r2SCAN with HSE06 band edges run on 4M-yttrium fluoroselenide, oxygen-on-fluorine substitution, 2e site at (0.55, 0.25, 0.04), most favorable growth conditions for the defect finished: formation energy with Fermi level in mid gap = 0.04 eV
r2SCAN meta-GGA run on ZrTi2Cu [Immm] finished: formation energy = 0.01 eV/atom
r2SCAN meta-GGA run on CaCuMg6O8 [P4/mmm] finished: Curie temperature = 102 K, spin wave stiffness = 87 meV Å², exchange stiffness = 0.22 pJ/m
r2SCAN with HSE06 band edges run on tetragonal calcium tungsten oxide, lanthanum-on-calcium substitution, at the defect's most favorable μ limit (remark: further charges may be stable) finished: formation energy with Fermi level at valence band top (charge 0) = 0.67 eV